Computed values

| Compound | Symmetry | Method | Formation energy referenced to the Fm3̄m phases of ZrC and HfC [meV per atom] |
|---|---|---|---|
| ZrHf₃C₄ | No. 221 | SevenNet-0 (machine-learned potential) | 0.828 |